Calculated properties

According to r²SCAN, the 13 non-hydroxyl O atoms (those within 4 Å of the defect) at interstitial H (charge +1; as a hydroxyl; nearest metals Ga at 2.5 Å, Zn at 2.7 Å, In at 2.9 Å, Ga at 3.0 Å and In at 3.0 Å) in reduced-density amorphous InGaZnO4 (ρ = 5.24 g cm⁻³) (remark: not checked against measurements; a learned potential made the glass; without the cell's charged background, about 0.2 eV higher per unit of positive charge) has an average initial-state O 1s BE shift vs. the same atoms in the defect-free cell of 0.15 eV. According to transition-state theory on HSE06-D3(BJ)//r2SCAN+rVV10, MoCl5 adsorbed on a-SiO2 with a Si-CH3 coverage of 4.1 nm⁻² (1.45 nm² cell, gas at 10 Pa) (remark: not checked against measurements; one patch of a glass that a learned potential made; the slab may have a lower form) has a log10 of the equilibrium site occupancy (fraction of sites) by the intact molecule at 250 °C, neglecting reactions of -6.5. According to PBEsol + transition-state theory with r2SCAN vibrations, PdSi (space group No. 62) (stoichiometric crystal) (remark: the same calculation in r2SCAN missed its lab check on diffusion in compounds; a lower path may exist) has an E_a(D_f.u., ∥ a, 300 °C) for net transport of whole formula units, non-tracer of 2.60 eV, a log10 D_a of whole formula units (D_a in cm²/s, net transport along a, not tracer) at 100 °C of -36.8, a log10 D_a of whole formula units (D_a in cm²/s, net transport along a, not tracer) at 300 °C of -24.5 and a log10 D_a of whole formula units (D_a in cm²/s, net transport along a, not tracer) at 400 °C of -21.1. According to HSE06, polar orthorhombic (Pca21) HfO2 with Zr on 25% of the cation sites (stress-free, one quasi-random Hf24Zr8O64 cell) (remark: not checked against measurements) has a bulk modulus K (VRH) of 219 GPa and a modulus of rigidity (Hill average) of 117 GPa. At the rev-vdW-DF2//r2SCAN+rVV10 level, the etch step (*Ge)2(*SiH)GeH + H(g) → (*Ge)(*SiH)GeH2 + *Ge• (H• breaking the Ge-Ge back bond) on Si0.5Ge0.5(100)-(2×1), with one H on each dimer atom (1.22 nm² cell) (remark: not checked against measurements; one random arrangement of the alloy) shows a reaction energy from the separated reactants to the product of -1.19 eV. At the harmonic transition-state theory on optB88-vdW//rev-vdW-DF2 level, the reaction CH3CH2C* → CH3CHC* + H* on Co(0001) (remark: the same calculation in rev-vdW-DF2 missed its lab check on barriers) shows a log10 k_fwd (s⁻¹) at 200 °C of 6.7, a log10 k_fwd (s⁻¹) at 300 °C of 7.8, a log10 k_fwd (s⁻¹) at 400 °C of 8.5 and a log10 of the backward rate constant in site⁻¹ s⁻¹ at 300 °C and unit coverages of 8.1. According to LAK on r2SCAN geometries, an O atom (bonded to 2 In and 1 Ga; to 2 In, 1 Ga and 1 Zn without the defect; 2.84 Å from the defect) at an O vacancy holding one H (charge +1; as H on metal; the missing O was bonded to 2 In, 1 Ga and 1 Zn; nearest metals In at 2.1 Å, Zn at 2.2 Å, In at 2.2 Å, Ga at 2.5 Å and Zn at 3.0 Å) in amorphous In-Ga-Zn oxide (In:Ga:Zn = 2:1:1) (remark: such values missed their lab check; a learned potential made the glass) has a ¹⁷O quadrupolar coupling constant C_Q of 4.56 MHz. At the r²SCAN level, an Al-on-Zr antisite defect in Al3Zr (space group No. 139) (D023 structure) shows a defect relaxation volume (200-site supercell) of -1.5 Å³, a shortest defect–Al distance of 2.79 angstrom, a distance of the Al defect atom from the centre of its site of 0.24 angstrom and a QTAIM charge of the Al defect atom of 0.06 e. According to r²SCAN, Mg substituting for Si at the (110) twin boundary in MnP-type NiSi (2.94 solute atoms per nm²) has a shortest magnesium-nickel distance of 2.47 angstrom, a shortest magnesium-silicon distance of 2.56 angstrom, a Bader-analysis charge state of the magnesium solute (negative = electrons gained) of 1.60 e and an expansion normal to the boundary relative to the clean boundary of 0.04 angstrom. According to RPBE on r2SCAN geometries, Cr on Ru's site at the antiphase boundary on (110) in RuAl (space group Pm-3m) (with a shift of 1/2[1-11], after sliding sideways from the ideal structure) (remark: not checked against measurements) has a ΔE_seg (site adjacent to the fault plane, nearest position, negative = segregation favored) of -0.012 eV and a minimum segregation energy among sites near the fault, negative if attractive of -0.033 eV. According to r2SCAN+rVV10, (ethylcyclopentadienyl)(pyrrolyl)ruthenium adsorbed on a full inhibitor layer of acetic acid (bound by AcOH → C2H3O2* + ½ H2; 7.6 per nm²), less one molecule per cell, on bare Ru(0001) (1.57 nm² cell) has a smallest separation between an C atom of the molecule and an H atom of an inhibitor of 2.52 angstrom, a z(Ru, precursor) − z(top heavy atom, undisturbed layer) of 3.2 angstrom and a total Bader charge of the adsorbed molecule of 0.02 e. At the optB88-vdW//rev-vdW-DF2 level, the reaction Ir(acac)3* → Ir(CH3C(O)CHC(CH2)O)(acac)2* + H* on Al/Ir-terminated IrAl(110) (acac: acetylacetonate) (remark: this method puts whole depositions too far uphill) shows a surface reaction energy ΔE, each adsorbate in its own cell of -1.41 eV. According to optB88-vdW//rev-vdW-DF2, the reaction Mo(CH2CHCHCH2)* + O* → Mo* + CH2CHCH(CH2)O* on Mo(110) (remark: the same calculation in rev-vdW-DF2 missed its lab check; the path may rise further; a much lower path may exist; only an estimate, as no saddle converged) has a barrier height from the separately adsorbed reactants of 2.96 eV. At the rev-vdW-DF2 level, CHNH2 on Al-terminated Al3Ti(110) (remark: this method missed its lab check) shows an E_form (ref. CH4(g), NH3(g), H2(g)) of 1.38 eV. At the r2SCAN with HSE06 band edges level, S on O's site in monoclinic ZrO2 (space group P21/c) (on the 4e site with 3 Zr + 1 O neighbours at a mean 2.21 Å) (remark: a charge may not be stable; the host's gap may be too narrow; the carriers probably lie mostly on the host's atoms) shows a (0/-2) defect level above the top of the valence band of 5.16 eV and a (0/-2) defect level below the bottom of the conduction band of 0.05 eV. At the r2SCAN+rVV10 level, the band of the Si-O stretch of O bonded to two In and Si (one mode per cell) at the reacting site after the step O-H* + SiMe3(NMe2) → O-SiMe3* + HNMe2 on hydroxylated bixbyite-type In2O3(111) (3.4 bridging OH nm⁻²) (1.8 nm² cell) (remark: the product may have lower forms) shows an average length of the bonds undergoing the stretching vibration of 1.638 angstrom.